Calculated properties

alpha-quartz SiO2 [P3221], Hf on Si's site next to a vacancy of O, charge +1, spin 1/2, about C1 symmetry, nucleus: O with 1 Si at 1.63 Å and 1 Hf at 1.88 Å, 4.57 Å from the atom with the most spin
functional: r²SCAN on HSE06 geometries
remark: this charge is never the stable one
¹⁷O quadrupole coupling constant: -2.66 MHz
spin density integrated over the atom's Voronoi cell: 0.016 electrons

monoclinic HfO2 [P2_1/c], iron incorporated on the hafnium sublattice, charge -1, spin 5/2, about C1 symmetry, nucleus: O with 1 Fe at 1.97 Å and 2 Hf at 2.05 to 2.11 Å, 1.97 Å from the atom with the most spin
functional: r²SCAN on HSE06 geometries
¹⁷O quadrupole coupling constant: -2.01 MHz
spin density integrated over the atom's Voronoi cell: 0.158 electrons